Calculated properties

r2SCAN meta-GGA run on Fe3Al2Si (space group P-3m1, #164) finished: heat of formation = -0.20 eV atom⁻¹
r2SCAN+rVV10 run on Ag4MnO3S (space group P1) finished: heat of formation = -0.90 eV atom⁻¹
r2SCAN+rVV10 run on ordered MgTe0.8S0.2 (space group P21, #4) finished: heat of formation = -1.14 eV atom⁻¹
r2SCAN+U run on Fe3VO6 (space group Ibca, #73) finished: heat of formation = -1.88 eV atom⁻¹
r2SCAN+rVV10 run on SnMoO5 (space group C2/c, #15) finished: heat of formation = -1.90 eV atom⁻¹
r2SCAN+rVV10 run on tetragonal silicon disulfide (space group I-42d, #122), spin polarisation off finished: heat of formation = -0.75 eV atom⁻¹ [experiment: SiS2 (Ibam): formation enthalpy = -250.6 kJ/mol (298 K)]
r2SCAN+rVV10 run on CuAl2Sn2P5 (space group P21212, #18) finished: heat of formation = -0.36 eV atom⁻¹
r2SCAN meta-GGA run on Sc3BBi (space group Pm-3m, #221) finished: heat of formation = -0.65 eV atom⁻¹
r2SCAN meta-GGA run on Al2ZrO5 (space group C2/c, #15) finished: heat of formation = -3.33 eV atom⁻¹
r2SCAN+rVV10 run on AuTaWTe5 (space group P1, #1) finished: heat of formation = -0.13 eV atom⁻¹
r2SCAN+rVV10 run on Cs6CdBr6Cl2 (space group Fm-3m, #225) finished: heat of formation = -1.89 eV atom⁻¹
r2SCAN meta-GGA run on Fe4N (space group P63/mmc) finished: heat of formation = 0.02 eV atom⁻¹ [experiment: Fe4N (Pm-3m): formation enthalpy = -10.67 kJ/mol (298 K)]
r2SCAN meta-GGA run on BaSr7Ti4Tc4O24 (space group P4/mmm, #123) finished: heat of formation = -2.94 eV atom⁻¹
r2SCAN meta-GGA run on CaNi5N4 (space group P-4m2, #115) finished: heat of formation = -0.03 eV atom⁻¹
r2SCAN meta-GGA run on CaLaO2 (space group I41/amd, #141) finished: heat of formation = -3.02 eV atom⁻¹
r2SCAN+rVV10 run on Cu4SnO4 (space group P2/c, #13) finished: heat of formation = -0.88 eV atom⁻¹
r2SCAN+rVV10 run on CoIr2S5 (space group P21/m, #11) finished: heat of formation = -0.51 eV atom⁻¹
r2SCAN+U run on CrRuO4 (space group C2/m, #12) finished: heat of formation = -1.70 eV atom⁻¹
r2SCAN meta-GGA run on Sc2MoO6 (space group P-31m) finished: heat of formation = -2.87 eV atom⁻¹
r2SCAN meta-GGA run on In2Ta2O5 (space group Cmcm, #63) finished: heat of formation = -2.37 eV atom⁻¹
r2SCAN+U run on Ni3Fe8TeO18 (space group Pc, #7) finished: heat of formation = -1.53 eV atom⁻¹
r2SCAN meta-GGA run on MnAl2Si (space group P42/mnm, #136) finished: heat of formation = -0.15 eV atom⁻¹
r2SCAN+U run on NiMo2O6 (space group C2/m, #12) finished: heat of formation = -1.74 eV atom⁻¹
r2SCAN meta-GGA run on Ru34SiO2 (space group P-3m1, #164) finished: heat of formation = -0.16 eV atom⁻¹